First-principles data

tetragonal Sr2Sb in I4/mmm, substitutional Ga impurity at the Sb site (GaSb), sublattice concentration 1/10
functional: r2SCAN meta-GGA
net spin magnetic moment per cell: 2 Bohr magnetons
maximum local spin moment: 0.507 Bohr magnetons

monoclinic Cd2Mn3O8 in C2/m, substitutional S impurity at the O site (SO) (site 1 of 3), sublattice concentration 1/16
functional: r2SCAN+rVV10
remark: not the ground state
net spin magnetic moment per cell: 18 Bohr magnetons
maximum local spin moment: 2.728 Bohr magnetons

rhombohedral Sn2HfSiO6 in R3, neutral Sn interstitial (Sn_i), supercell of 40 atoms
functional: DFT-LDA
remark: doubtful
net spin magnetic moment per cell: 0.002 Bohr magnetons

trigonal TlHgInCl6 in P312, neutral Cl interstitial (Cl_i), supercell of 27 atoms
functional: PBEsol+SOC
net spin magnetic moment per cell: 1 Bohr magnetons
maximum local spin moment: 0.465 Bohr magnetons
max. abs. orbital moment on a single atom: 0.017 Bohr magnetons

Ca3SiO5 in P63mc, Cl substituting for O (site 3 of 3), 1 in 20
functional: OFR2
net spin magnetic moment per cell: 1 Bohr magnetons
maximum local spin moment: 0.120 Bohr magnetons

rhombohedral BaSrBiSbO6 in R3, substitutional Ge impurity at the Bi site (GeBi), sublattice concentration 1/4
functional: r2SCAN meta-GGA
net spin magnetic moment per cell: 1 Bohr magnetons
maximum local spin moment: 0.204 Bohr magnetons

RhPCl2, substitutional Si impurity at the P site (SiP) in a sheet, sublattice concentration 1/9
functional: HSE03
net spin magnetic moment per cell: 1 Bohr magnetons

monoclinic K3LiIrO4 in C2/c, neutral K vacancy (VK) (4-fold site), supercell of 36 atoms
functional: r2SCAN meta-GGA
net spin magnetic moment per cell: 11 Bohr magnetons
maximum local spin moment: 1.287 Bohr magnetons